- tetragonal moly disilicide, (103) surface plane: r2SCAN+rVV10 surface formation energy 2.70 J/m2
- AgFeV2O7 (P-1), (100) surface: DFT-r2SCAN surface formation energy 0.46 J/m2
- cubic Na3SbSe4 (I-43m), (211) surface: DFT-r2SCAN (remark: may be polar) surface formation energy 0.39 J/m2
- Y2MnFeO6 (P21/c), (10-1) surface: DFT-r2SCAN surface formation energy 1.29 J/m2
- Mn2Ir (Cmmm), (511) surface: DFT-r2SCAN surface formation energy 2.35 J/m2
- CrB-type YGe, (001) surface plane: DFT-r2SCAN surface formation energy 1.11 J/m2
- orthorhombic TaMo3 (Immm, no. 71), (114) surface plane: DFT-r2SCAN surface formation energy 3.28 J/m2
- Ge2SeS (P21/m), (001) surface: r2SCAN+rVV10 surface formation energy 0.24 J/m2
- V6AlGe (Pm-3), (210) surface: DFT-r2SCAN surface formation energy 2.30 J/m2
- BeGeAsP (Cc), (010) surface: r2SCAN+rVV10 surface formation energy 1.15 J/m2
- cubic ZrFe4Al (F-43m, no. 216), (111) surface plane: DFT-r2SCAN surface formation energy 2.11 J/m2
- monoclinic Pb2HfZrO6 (Cm, no. 8), (310) surface plane: DFT-r2SCAN surface formation energy 1.09 J/m2
- monoclinic Hf5ZrN5 (C2/m, no. 12), (101) surface plane: DFT-r2SCAN surface formation energy 1.72 J/m2
- monoclinic TlSeS (C2, no. 5), (11-1) surface plane: r2SCAN+rVV10 surface formation energy 0.32 J/m2
- cubic Ce3Ga (Pm-3m, no. 221), (100) surface plane: DFT-r2SCAN surface formation energy 1.01 J/m2
- Ag2CuTaTe4 (P-42m), (100) surface: r2SCAN+rVV10 surface formation energy 0.44 J/m2